Calculated properties

With r2SCAN+D3(BJ), we obtain for HfS8VW2 [#28] (superlattice period 2 + 2) a mean bond length at the Hf site for 6-fold coordination of 2.498 angstrom.
Calculations on BrC2ClLa2N4 [#2] (superlattice period 2 + 2) with r2SCAN yield a mean atomic volume of 17 A^3/atom.
With r2SCAN0, we obtain for Ge2O8TiZr [#119] (superlattice period 1 + 1) a calculated band gap of 5.6 eV.
Calculations on chalcopyrite ZnSnP2 [I-42d] with r2SCAN yield a heat of formation of -0.3 eV per atom. In the lab, it shows a formation enthalpy of -86.6 kJ/mol.